Task: estimate the DD-r2SCAN result for Ni on Hf's site in HfSiO4 [I41/amd] (net spin 3 μB at charge -1 and 2 μB at charge -2) (remark: a real capture probably passes through an excited state; such barriers missed their lab check, and real ones can be far lower).
Answer: Marcus capture barrier (hole capture at charge -2) 0.37 eV

Task: estimate the HSE06 result for the H–N complex (H(i)–N(O)) in α-quartz silica [P3221] (total spin moment of 1 μB in the -1 charge state and 0 μB in the -2 charge state, with a metastable structure in the -2 charge state) (remark: one charge is never the lowest (negative U); the pair isn't bound at some charges; the carrier changes its orbital on the way; one vibration describes it poorly; from an extrapolated curve; such barriers missed their lab check, and real ones can be far lower).
Answer: Marcus capture barrier (electron capture at charge -1) 0.20 eV and Marcus capture barrier (hole capture at charge -2) 0.87 eV

Task: estimate the HSE06 result for Sb on Si's site next to Te on Si's site in diamond cubic Si [Fd-3m] (net spin 0 μB at charge +1 and 1 μB at charge 0) (remark: it has rearranged away from the named sites; depends on the cell's size; such barriers missed their lab check, and real ones can be far lower).
Answer: Marcus capture barrier (electron capture at charge +1) 0.02 eV

Task: estimate the DD-r2SCAN result for a native O interstitial (O(i)) in C-type yttrium oxide (total spin moment of 0 μB in the 0 charge state and 1 μB in the -1 charge state, with a metastable structure in the 0 charge state) (remark: a lower electronic state was found; one charge is never the lowest (negative U); one vibration describes it poorly; the host also self-traps holes; from an extrapolated curve; such barriers missed their lab check, and real ones can be far lower).
Answer: Marcus capture barrier (hole capture at charge -1) 0.09 eV

Task: estimate the r2SCAN result for Cr at the Ti position (Cr(Ti)) in anatase titanium dioxide (net magnetization 1 μB (q = +1), 2 μB (q = 0)) (remark: the host also self-traps holes; such barriers missed their lab check, and real ones can be far lower).
Answer: Marcus capture barrier (hole capture at charge 0) 0.00 eV

Task: estimate the HISS result for Rh at the Ga position (Rh(Ga)) in GaP (gallium phosphide) (net magnetization 3 μB (q = -1), 2 μB (q = -2)) (remark: such barriers missed their lab check, and real ones can be far lower).
Answer: Marcus capture barrier (electron capture at charge -1) 0.10 eV

Q: What does HISS give for the vacancy–Cl complex (Vac(Si)–Cl(C)) in 4H-silicon carbide [P63mc] (on a hexagonal Si lattice site and a quasi-cubic C lattice site, total spin moment 1 μB in the +2 charge state and 2 μB in the +1 charge state) (remark: the spin is unsure; may be a broken-symmetry spin state; other motions may carry the capture; such barriers missed their lab check, and real ones can be far lower)?
A: The Marcus capture barrier (electron capture at charge +2) is 2.35 eV.

Task: estimate the r2SCAN result for Pd at the Mg position (Pd(Mg)) in MgO (magnesium oxide) (net magnetization 0 μB (q = +2), 1 μB (q = +1)) (remark: the carrier changes its orbital on the way; such barriers missed their lab check, and real ones can be far lower).
Answer: Marcus capture barrier (electron capture at charge +2) 2.02 eV, classical capture barrier from the configuration-coordinate curves (hole capture at charge +1) 0.00 eV and Marcus capture barrier (hole capture at charge +1) 0.01 eV

Q: What does HISS give for Ir at the In position (Ir(In)) in bixbyite indium oxide (6-fold O-coordinated In site, mean distance 2.18 Å, total magnetic moment 1 μB for q = +1 and 0 μB for q = 0) (remark: the carrier changes its orbital on the way; the host also self-traps holes; such barriers missed their lab check, and real ones can be far lower)?
A: The Marcus capture barrier (hole capture at charge 0) is 0.95 eV.

Q: What does DD-r2SCAN give for Zn on Ga's site next to a vacancy of Ga in InGaZnO4 [P2/m] (with its cations ordered, net spin 4 μB at charge +2 and 3 μB at charge +1) (remark: the same atoms are lower as another defect; the carrier changes its orbital on the way; such barriers missed their lab check, and real ones can be far lower)?
A: The Marcus capture barrier (electron capture at charge +2) is 1.16 eV and the Marcus capture barrier (hole capture at charge +1) is 0.02 eV.

Task: estimate the DD-r2SCAN result for the vacancy–Ca complex (Vac(Ga)–Ca(Ga)) in GaN (gallium nitride) (net magnetization 2 μB (q = +2), 1 μB (q = +1)) (remark: the same atoms are lower as another defect; the carrier changes its orbital on the way; such barriers missed their lab check, and real ones can be far lower).
Answer: Marcus capture barrier (electron capture at charge +2) 1.86 eV, classical capture barrier from the configuration-coordinate curves (hole capture at charge +1) 0.00 eV and Marcus capture barrier (hole capture at charge +1) 0.00 eV

Task: estimate the HSE06 result for As at the Al position (As(Al)) in sapphire (alumina) (net magnetization 0 μB (q = 0), 1 μB (q = -1)) (remark: other motions may carry the capture; such barriers missed their lab check, and real ones can be far lower).
Answer: Marcus capture barrier (hole capture at charge -1) 1.54 eV

Task: estimate the HISS result for the H–vacancy complex (H(i)–Vac(N)) in β-silicon nitride (N sublattice position coordinated by 3 Si atoms, mean separation 1.74 Å, total spin magnetization 0 μB (charge state 0), 1 μB (charge state -1), metastable state of the 0 defect) (remark: one charge is never the lowest (negative U); one vibration describes it poorly; such barriers missed their lab check, and real ones can be far lower).
Answer: Marcus capture barrier (electron capture at charge 0) 0.05 eV and Marcus capture barrier (hole capture at charge -1) 1.50 eV

Q: What does HSE06 give for Ti at the La position (Ti(La)) in hexagonal lanthanum oxide [P-3m1] (total spin moment of 1 μB in the 0 charge state and 0 μB in the -1 charge state, with a metastable structure in the 0 charge state) (remark: the spin is unsure; a lower electronic state was found; one vibration describes it poorly; the host also self-traps holes; such barriers missed their lab check, and real ones can be far lower)?
A: The Marcus capture barrier (hole capture at charge -1) is 2.01 eV.

Task: estimate the HISS result for a vacancy of C next to interstitial H in C [Fd-3m] (net spin 0 μB at charge +1 and 1 μB at charge 0) (remark: may be a broken-symmetry spin state; such barriers missed their lab check, and real ones can be far lower).
Answer: Marcus capture barrier (hole capture at charge 0) 0.14 eV

Task: estimate the DD-r2SCAN result for the H–vacancy complex (H(i)–Vac(Hf)) in baddeleyite-type hafnium oxide (net magnetization 1 μB (q = 0), 0 μB (q = -1)) (remark: the host also self-traps holes; such barriers missed their lab check, and real ones can be far lower).
Answer: Marcus capture barrier (hole capture at charge -1) 0.06 eV